- MnBaAsF [P4/nmm]: r2SCAN+rVV10, with faces that a learned potential relaxed and DFT didn't 5 nm particle formation energy from slabs optimized with a machine learning potential rather than DFT -2.124 eV/atom
- RhMg<sub>2</sub>Ge [P6<sub>3</sub>/mmc]: r2SCAN, for its lowest face surface energy γ 0.85 J m⁻², WF 2.72 eV
- LaPt2Zn9 [I41/amd], (110) surface, slab: large: r²SCAN energy of chlorine adsorption with the regularized-restored SCAN (r²SCAN) functional -2.12 eV, adsorption energy of OH calculated with the r²SCAN functional -1.37 eV, difference in adsorption energy (Cl minus OH) at the r2SCAN level -0.749 eV
- double perovskite TaAlSr<sub>2</sub>O<sub>6</sub>: r²SCAN modulus of rigidity (G) 119 GPa, Young's modulus of elasticity 296 GPa
- Ga<sub>2</sub>MgPbN<sub>4</sub> [I-42m]: r²SCAN heat of formation -0.28 eV/atom
- In<sub>2</sub>Sc<sub>2</sub>N [R-3m], (0001) surface: r2SCAN+rVV10 work function φ 4.44 eV
- rock-salt TiO: r²SCAN D<sub>calc</sub> 5.36 g/cm^3, cohesive energy of the solid 6.27 eV/atom, DOS at E<sub>F</sub> 0.533 per eV per atom [lab value: density = 4.93 g/cm³ (cubic), cohesive energy = 6.4335 eV per atom (cubic, 0 K)]
- Rb<sub>2</sub>CaSe<sub>2</sub>O<sub>6</sub> [R-3m]: HSE06 heat of formation -1.68 eV/atom
- AgZn3GaS5 [P1], As on S's site: r2SCAN, against HSE06's band edges acceptor energy level E<sub>A</sub> measured from the top of the valence band 0.87 eV, depth of the defect's deepest level from the nearer band edge 0.87 eV
- Al<sub>3</sub>LaSrO<sub>7</sub> [Cmm2]: r²SCAN r2SCAN-calculated ε<sub>inf</sub> 3.10
- Ca16SnGe15N32 [I-4], (121) surface: r²SCAN (remark: may be polar) surface energy per unit area 1.82 J m⁻²
- HfUN<sub>2</sub> [R-3m]: r²SCAN modulus of rigidity (G) 147 GPa, Young's modulus of elasticity 364 GPa
- ZnBeGe2N4 [Pc]: r²SCAN D<sub>calc</sub> 5.55 g/cm^3, ΔE vs. competing phases 22 meV per atom, cohesive energy of the solid 4.53 eV/atom
- W<sub>12</sub>Al<sub>7</sub>PdO<sub>48</sub> [P1]: r²SCAN D<sub>calc</sub> 5.20 g/cm^3, ΔE vs. competing phases 31 meV per atom, cohesive energy of the solid 6.31 eV/atom
- BePdSr<sub>2</sub> [R3m]: r2SCAN+rVV10 modulus of rigidity (G) 10 GPa, Young's modulus of elasticity 27 GPa
- AlSiTe<sub>3</sub> [P-31m]: optB86b-vdW atomic volume 29.1 Å^3/atom